| Formula | Space group | Functional | Reflectivity at 450 nm [%] | Reflectivity at 550 nm [%] | Reflectivity at 633 nm [%] | Reflectivity at 650 nm [%] |
|---|---|---|---|---|---|---|
| HfTaFe₂ | P4/mmm | r²SCAN | 52 | 54 | 54 | 54 |